Simulation summary

diffusion of the Al vacancy along the Σ5 (310)[001] symmetric tilt grain boundary in CsCl-type NiAl / RPBE (remark: not checked against measurements) / segregation energy relative to the same defect in bulk NiAl (negative = favourable): -0.73 eV
a Si dangling bond (backed by one Ge, one O and one Si) near the interface of HfO2/SiO2 on Si0.75Ge0.25(001) strained to Si, 0.6 Å into the Si0.75Ge0.25 from interface 1, the upper (001) face of Si0.75Ge0.25 against SiO2, total charge +1, reaction: Si-H + H on an anion → bare Si + H2 / HISS (remark: one path at one site in one model; the reactants have a lower arrangement; the same calculation in HSE06 missed its lab check) / initial-state energy relative to an isolated neutral dangling bond, gas-phase H2 and a hole at the valence-band maximum of Si0.75Ge0.25: -0.37 eV
gaseous Sc(SiH3)Cl2 / ωB97X-D3(BJ) / dipole moment μ: 0.46 D
TiN(111) covered by 2/3 ML O + 1/3 ML OH, both on the N sites that continue the bulk lattice, surface Ti atom (bonded to 2 O and 3 N, and to O of the adsorbate; 1.1 Å below the adsorbate-free surface's top heavy atom; one of 3 alike) beside reacted butanal (turned into C4H9O2 (with OH from the slab, on Ti)), 1.08 nm⁻² coverage / RPBE ΔSCF on r²SCAN+rVV10 geometries (remark: its lab check passed, but had no case like this; an idealized termination; other products may be lower) / Ti 2p3/2 chemical shift referenced to the substrate's own Ti 2p3/2 line: 0.22 eV
surface reaction of acac ligands with adsorbed H2O to adsorbed Hacac and OH on Ru(10-15), Hacac: acetylacetone (enol), acac: acetylacetonate / RPBE//rev-vdW-DF2 / activation barrier from reactants adsorbed at infinite separation: 0.79 eV
V_O near the m-HfO2(001)/a-SiO2 interface, 0.7 Å into the monoclinic HfO2 from interface 1, total charge +1, reaction: H in the O vacancy → the vacancy + H on a nearby anion / r²SCAN + transition-state theory with a kT/h prefactor (remark: one path at one site in one model; not checked against measurements) / decadic logarithm of the forward rate constant in 1/s, corrected for zero-point energy, at 125 °C: -32.9 / decadic logarithm of the forward rate constant in 1/s, corrected for zero-point energy, at 400 °C: -13.9
silicon-I, diffusion of interstitial Ca, path: the lowest for long-range travel, charge +2 / GGA-PBEsol / barrier height for migration: 1.53 eV
otherwise H-terminated Si(110), reaction Si2H6(g) → Si2H5* + H* (dissociative adsorption) at two bonded surface atoms (bare Ge and bare Ge), lateral cell area of 1.25 nm² / transition-state theory on HSE06-D3(BJ)//r²SCAN+rVV10 with a ωB97M-V cluster correction (remark: r2SCAN+rVV10 missed its lab check on barriers) / lg(r/s⁻¹) per free surface site, gas → TS, 1 Torr, 400 °C: -0.7 / lg(r/s⁻¹) per free surface site, gas → TS, 1 Torr, 600 °C: -0.1 / lg(r/s⁻¹) per free surface site, gas → TS, 1 Torr, 800 °C: 0.3 / lg(r/s⁻¹) per free surface site, gas → TS, 1 Torr, 1000 °C: 0.7 / log₁₀ of the first-order rate constant for reaction from the adsorbed state, in s⁻¹, at 400 °C: 6.3 / log₁₀ of the first-order rate constant for reaction from the adsorbed state, in s⁻¹, at 600 °C: 7.6